compound, system, method, remark, ΔG(separated reactants → reactant complex) at 25 °C [kJ mol⁻¹], "TS ΔG relative to infinitely separated reactants, In-N cleavage and H transfer, 25 °C [kJ mol⁻¹]", Gibbs free energy change from the separated reactants to the product complex at 25 °C [kJ mol⁻¹]
H3O⁺-mediated In–N bond hydrolysis in InCl2(H2O)–NHIn(OH)2(H2O) (InN cluster model) in aqueous solution, "hydrolytic pathway, 1 M etchant, 3 added explicit waters", r²SCAN-D4/SMD//B3LYP-D4, "this method missed its lab check; includes the metal's uptake of water; the metal may hold too few waters; forms with a further bridge, which can be much lower, were left out", -65.5, -0.4, -80.3